Simulation summary

According to r2SCAN ΔSCF on HSE06 geometries, a Si atom (bonded to 1 H at 1.50 Å, 1 N at 1.75 Å and 2 Si at 2.33 to 2.35 Å; bonded to the added H; 1.3 Å into the Si from the interface) at a regular Si-Si bond with added 2 H (charge 0; 1.3 Å into the Si from the interface) in a stack of nitrided SiO2/Si(001) (remark: atoms' shifts narrowly missed their lab check; one small model of the interface; the frozen core made Si's shifts 12% too large in test molecules) has a binding-energy shift of the Si 2p photoemission line from its mean position in the defect-free Si interior of 0.83 eV.